## Ba3Zn2In2 (space group C2/m, no. 12)
DFT-r2SCAN results
bulk elastic modulus: 25 GPa

## MgPt3Zn2 (space group P4/mmm, no. 123)
DFT-r2SCAN results
bulk elastic modulus: 174 GPa

## CsCl-type LiPd (space group Pm-3m, no. 221)
DFT-r2SCAN results
bulk elastic modulus: 82 GPa

## Mg3InGa2 (space group P4/mmm, no. 123)
DFT-r2SCAN results
bulk elastic modulus: 51 GPa